DFT results

We ran r2SCAN on Ti3TaNi12 (space group P-6m2) and found that its degree of current spin polarization (negative when minority-spin dominated) is 0.00 %, its min. plasma freq. over all directions is 1.81 eV, its intraband plasma frequency maximised over crystal directions is 2.64 eV, its resistivity × mean free path (ρλ) is 34.4 10⁻¹⁶ Ω m², its ρ × λ (best axis) is 21.1 10⁻¹⁶ Ω m² and its product of bulk resistivity and mean free path along the least favourable axis is 50.1 10⁻¹⁶ Ω m².
When Si₁₂O₂₃ (space group C2, #5) is calculated with r2SCAN, the mass per unit volume is 2.64 g/cm^3, the energy above the lowest-energy combination of other phases is 35 meV per atom and the E_coh is 6.38 eV per atom.
We ran r2SCAN on a Lu₂GeO₅(110) slab (space group Pnnm, #58) and found that its ionization potential is 6.23 eV.
When ScTa₂C₃ (space group R3m, #160) is calculated with r2SCAN, the compression modulus is 261 GPa.
We ran r2SCAN on DyGaO₃ (space group Pnma, #62) (remark: 4f levels left out) and found that its computed bandgap energy is 4.70 eV.
We ran r2SCAN on an Ag₁₅CuTa₁₅NbO₄₈(011) slab (space group P1, #1) and found that its surface energy γ is 1.08 J/m².
When Cs₂NdTbTe₄ (space group P2/m, #10) is calculated with r2SCAN, the volume per atom is 41.0 Å^3/atom.
We ran r2SCAN on YHf2N2 (space group R-3m) and found that its electrical resistivity due to phonon scattering at 300 K in the direction of highest conductivity, calculated with r²SCAN is 37.74 micro-ohm cm, its ratio of the largest to the smallest principal resistivity calculated with r2SCAN is 1.07, its r2SCAN electron-phonon resistivity at 77 K in the Ziman approximation is 4.88 micro-ohm cm, its r2SCAN relative temperature coefficient of the electron-phonon resistivity, d(ln ρ)/dT, at 300 K is 0.405 % per K, its Drude relaxation time at 300 K (r2SCAN) is 12.0 fs and its r2SCAN plasma frequency is 3.26 eV.